According to ωB97X-D3(BJ), gaseous Se(SMe)2⁻ (doublet, anion of: bis(methanethiolato)selenium) has a center-to-ligand d_min(Se–S) of 2.382 angstrom, a longest Se–S distance from the central atom to a ligand of 2.398 angstrom and a θ_S-Se-S of 144 °.